Calculated properties

thermal ALD of HfSi from the precursor HfCl4 with SiHCl3 as second and H2 as third reactant on Si-terminated HfSi(210) (axes b < c < a), doses: 10 Pa for 2 s then 100 Pa for 10 s then 100 Pa for 10 s, with 5 s purges by a mean-field microkinetic model on r2SCAN+rVV10//rev-vdW-DF2 (worse than guessing on published processes) (remark: this model missed its lab check; some by-products' volatility is assumed; no growth of HfSi; that may be false, as this functional puts deposition too far uphill) → net Hf growth per cycle (400 °C) 0.00 atoms/nm², net Si growth per cycle (400 °C) 0.00 atoms/nm²
monoclinic HfO2 [P21/c], C on O's site next to Sn on Hf's site, on the O site with 3 Hf neighbours at a mean 2.08 Å, net spin 0 μB at charge +2 and 1 μB at charge +1, in a metastable form at charge +1 by DD-r2SCAN (remark: it has rearranged away from the named sites; one charge is never the lowest (negative U); such values missed their lab check) → relaxation energy (charge +2, from the geometry of charge +1) 1.29 eV, Huang Rhys factor (charge +2, from the geometry of charge +1) 43, effective phonon energy (charge +2, along the +2/+1 configuration coordinate) 25 meV, relaxation energy (charge +1, from the geometry of charge +2) 0.97 eV, Huang Rhys factor (charge +1, from the geometry of charge +2) 39, effective phonon energy (charge +1, along the +2/+1 configuration coordinate) 19 meV
ordered Mg0.5Zn0.5O [Pmc21], Zr_Zn, an ordered alloy by r2SCAN with HSE06 band edges (remark: a further charge may be stable) → highest stable charge 2 e, lowest stable charge 1 e
zinc-blende Si0.5Ge0.5 [F-43m], V_Ge-O_i, an ordered alloy, net spin 1 μB at charge -1 and 0 μB at charge -2 by HISS (remark: the same atoms are lower as another defect; from an extrapolated curve; such barriers missed their lab check, and real ones can be far lower) → classical capture barrier from the configuration-coordinate curves (hole capture at charge -2) 1.43 eV
HfO2/SiO2 on Si0.75Ge0.25(001) pseudomorphically strained to Si, Si atom (bonded to 1 H at 1.49 Å, 2 Si at 2.35 to 2.36 Å and 1 Ge at 2.40 Å; bonded to the added H; 1.5 Å into the Si0.75Ge0.25 from the Si0.75Ge0.25/SiO2 interface at the channel's upper face) at a Si vacancy with added H (charge 0; spin moment 1 μB; 2.7 Å into the Si0.75Ge0.25 from the Si0.75Ge0.25/SiO2 interface at the channel's upper face) in a stack by HSE06 ΔSCF (remark: atoms' shifts narrowly missed their lab check; one small model of the interface; the alloy is an ordered stand-in; the mean of any spin-split line; the frozen core made Si's shifts 12% too large in test molecules) → core-level Si 2p binding-energy shift (relative to the same atom without the defect) -0.05 eV
shorted PbTiO3 FeCAP (P4mm phase, (001) orientation) with SrO-terminated SrRuO3(001) on both sides, 17 cation planes thick, ending in TiO2, cubic perovskite SrRuO3 strained to fit the film, abrupt single-domain model, with Nb in place of all the outermost cations at its top interface, polarized away from the top interface by HSE06 band edges on the r2SCAN+rVV10 line-up (remark: this method missed its lab check; sensitive to the k-mesh; carriers spilled into the film in r2SCAN+rVV10, so barriers and fields reflect a pinned band edge, not the interface; electrons in the film probably pin an interface's barrier) → electron barrier (interface that the polarization points away from) 0.71 eV, electron barrier (interface that the polarization points toward) 0.18 eV, hole barrier (interface that the polarization points away from) 2.19 eV, hole barrier (interface that the polarization points toward) 2.72 eV
additional C atom in a-Ir45Ta55, in one cell, at the highest saddle of the easiest endless path, with nearby atoms Ir 1.99, Ta 2.07, Ta 2.22, Ta 2.24, Ta 2.45 Å away, without zero-point energy by RPBE on rescaled r2SCAN geometries (remark: not checked against measurements; for H in metallic glasses such barriers are mostly above the measured ones; a learned potential made the glass) → activation energy of permeation (per atom, from diamond) 1.02 eV, activation energy of diffusion 1.87 eV
amorphous mixed oxide of indium, gallium and zinc in the atomic proportions 1:4:1, O atom (bonded to 3 Ga at 1.81 to 2.08 Å), defect-free, quenched sample 6 by LAK on r2SCAN geometries (remark: such values missed their lab check; a learned potential made the glass) → quadrupole coupling C_Q of ¹⁷O 4.65 MHz
uncovered (110) face of molybdenum, C atom (bonded to 3 H and C; one of 2 alike) of intact adsorbed Hf(MeCp)2Me(OMe), coverage 0.65 per nm² by PBEsol ΔSCF on r2SCAN+rVV10 geometries (remark: its lab check passed, but had no case like this; partly dissociated, with a bond stretched by over 18%; at best metastable, as a reacted form is lower) → core-level C 1s binding energy (from the Fermi level, calibrated to one measured line) 285.01 eV
amorphous In-Ga-Zn oxide (In:Ga:Zn = 2:3:1), O atom (bonded to 1 Ga and 2 Zn; to 1 In, 1 Ga and 2 Zn without the defect; 3.01 Å from the defect) at interstitial H (charge +1; as a hydroxyl; nearest metals Ga at 2.3 Å, Ga at 2.5 Å, Ga at 2.5 Å, Ga at 2.9 Å and Zn at 3.0 Å) by LAK on r2SCAN geometries (remark: such values missed their lab check; a learned potential made the glass; includes a lasting rearrangement of the glass; the sign means little, as η is near 1) → quadrupole coupling C_Q of ¹⁷O -2.89 MHz
the reaction CH3C(O)2CHC(CH3)O* → CH3C(O)2CHC(CH2)O* + H* on Rh(100) by optB88-vdW//rev-vdW-DF2 (remark: not checked against measurements) → reaction energy (each species adsorbed separately) -0.48 eV
cation-codoped polar orthorhombic Hf0.5Zr0.5O2 containing Y (6.25% of cation sites) and P (6.25% of cation sites), stress-free, one quasi-random Hf14Zr14Y2P2O64 cell, single domain, axis 1 the long one and 3 along the polarization as counted from fluorite by LDA (remark: not checked against measurements; functionals disagree widely) → piezoelectric constant e33 -0.88 C/m²
originally bare GaN(10-10) in which 1.0 N per nm² were replaced by 3 Br apiece, 0.99 nm² cell by r2SCAN+rVV10 → shift of the vacuum level from the unmodified surface (against the potential deep in the slab) 1.08 eV
bare Cu(111), C atom (bonded to 2 H, C and S; one of 2 alike) of intact adsorbed Et2S, coverage 1.14 per nm² by r2SCAN ΔSCF on r2SCAN+rVV10 geometries (remark: not checked against measurements) → core-level C 1s binding-energy shift (relative to C bonded to 2 H, C and S in gaseous Et2S, after adding the adsorbate-free surface's work function) -0.79 eV, initial-state part of the C 1s shift (relative to C bonded to 2 H, C and S in gaseous Et2S, after adding the adsorbate-free surface's work function) 1.75 eV, final-state (screening) part of the C 1s shift (relative to C bonded to 2 H, C and S in gaseous Et2S, after adding the adsorbate-free surface's work function) -2.54 eV
amorphous In-Ga mixed oxide with a molar In-to-Ga ratio of 2:1, O atom (bonded to 3 In and 1 Ga; 3.53 Å from the defect) at an O vacancy holding two H (charge +2; as one H on metal and a hydroxyl; the missing O was bonded to 1 In and 2 Ga; nearest metals Ga at 1.8 Å, Ga at 2.0 Å, In at 2.6 Å, In at 3.3 Å and In at 3.3 Å) by r²SCAN (remark: such values missed their lab check; a learned potential made the glass; includes a lasting rearrangement of the glass) → quadrupole coupling C_Q of ¹⁷O -3.72 MHz, field-gradient asymmetry η 0.40
In-doped ZnSe (F-43m, 6.25% of Zn sites substituted, 1.4×10²¹ cm⁻³), periodic array of neutral dopants, at the undoped r2SCAN lattice, no spin-orbit coupling by LAK on r2SCAN geometries (remark: not checked against measurements; its carriers are neither clearly free nor bound) → mean energy of the majority-spin In s level in the conduction band (above the valence band edge) 2.33 eV, bottom of the majority-spin In s level in the conduction band (above the valence band edge) 2.01 eV, top of the majority-spin In s level in the conduction band (above the valence band edge) 2.40 eV, filling of the majority-spin In s level in the conduction band 97 %, share on In of the majority-spin In s level in the conduction band 39 %
beta-SiC, Au_Si, net spin 3 μB at charge 0 and 2 μB at charge -1 by DD-r2SCAN (remark: the spin is unsure; such values missed their lab check) → emission width at 0 K (electron capture at charge 0) 0.28 eV, emission width at 0 K (hole capture at charge -1) 0.30 eV
lone Zr ad-atom on Au(100) by transition-state theory on r2SCAN+rVV10 (remark: this method missed its lab check on barriers; the adatom is metastable, as it's lower once it enters or rearranges the surface; the prefactor is assumed, and may be tenfold off; only a scale, as the barrier is under 3 kT) → rate per path of exchange with a surface atom (25 °C) 7.1e+11 s⁻¹, rate per path of exchange with a surface atom (100 °C) 1e+12 s⁻¹, rate per path of exchange with a surface atom (250 °C) 1.5e+12 s⁻¹, rate per path of exchange with a surface atom (400 °C) 1.9e+12 s⁻¹
HfSiO4 [I41/amd], La on Hf's site next to P on Si's site, charge +1, spin 1/2, about C2v symmetry, nucleus: O with 1 Si at 1.62 Å, 1 Hf at 2.20 Å and 1 La at 2.29 Å, 2.64 Å from the atom with the most spin, mean of 2 alike by r2SCAN on HSE06 geometries (remark: not a gapped ground state in this method) → quadrupole coupling eQVzz/h of ¹⁷O 3.13 MHz, net spin on the atom (in its Voronoi cell) 0.114 electrons
an antiparallel bilayer of MgBr2 on SnSe2 in AbC BaC stacking, sites lettered from the bottom, anions in capitals, strained to a common lattice by optB86b-vdW (remark: not checked against measurements; sensitive to the choice of valence shells) → energy relative to AbC AcB stacking 1.34 meV per unit cell, interlayer spacing between the facing atomic planes 3.222 Å
tetragonal ZrO2:Ca,W (P42/nmc, 3.12% Ca and 3.12% W relative to all cations), stress-free, one quasi-random Zr30CaWO64 cell by LDA (remark: the same calculation in r2SCAN+rVV10 missed its lab check) → mean static permittivity (at fixed strain) 39.5, lowest principal static permittivity (at fixed strain) 24.9, middle principal static permittivity (at fixed strain) 44.0, highest principal static permittivity (at fixed strain) 49.4
non-crystalline Al2O3 carrying 7.2 fluorine atoms per nm² of surface, C atom (in CF; bonded to F, and to O and Al of the surface) of reacted CF2 (split into CF (on Al and O) and F (on Al)), coverage 0.90 per nm² by PBEsol ΔSCF on r2SCAN+rVV10 geometries (remark: not checked against measurements; one small patch, and a learned potential made the glass; the surface is metastable, as it has a lower form; other products may be lower; less sure, as electrons probably drifted into a level that the hole pulls down) → core-level C 1s binding-energy shift (relative to C bonded to 2 F in gaseous CF2) -2.53 eV
α-cristobalite SiO2(101) with a single-silanol density of 4.9 nm⁻², reaction La-O-H* + Ti(OMe)4 → La-O-Ti(OMe)3* + MeOH (next cycle's ligand exchange; following O-H* + LaCp3 → O-La(C5H5)2* + CpH and then O-La(C5H5)2* + H2O → O-La(C5H5)(OH)* + CpH and then O-La(C5H5)(OH)* + H2O → O-La(OH)2* + CpH; the grafted La is bonded to two O and two OH of the surface), 1.63 nm² cell by transition-state theory on rev-vdW-DF2//r2SCAN+rVV10 (remark: r2SCAN+rVV10 missed its lab check on barriers; the products lie above the transition state; the starting surface has a lower form) → log10 of the rate constant of crossing the barrier in s⁻¹ (from the adsorbed state, 100 °C) 4.7, log10 of the rate constant of crossing the barrier in s⁻¹ (from the adsorbed state, 200 °C) 6.4, log10 of the rate constant of crossing the barrier in s⁻¹ (from the adsorbed state, 300 °C) 7.5, log10 of the rate constant of crossing the barrier in s⁻¹ (from the adsorbed state, 400 °C) 8.2
OsSi [Pm-3m], isolated 0.42 nm thick (111) slab, 5 atomic layers, both faces Si-terminated, 300 K, current along [1-21] by RPBE on rescaled r2SCAN geometries (remark: not checked against measurements) → ballistic conductance per width (Fermi level shifted by -0.2 eV) 3.14 G₀/nm, ballistic conductance per width (Fermi level shifted by -0.1 eV) 3.62 G₀/nm, ballistic conductance per width (Fermi level shifted by +0.1 eV) 4.03 G₀/nm, ballistic conductance per width (Fermi level shifted by +0.2 eV) 3.48 G₀/nm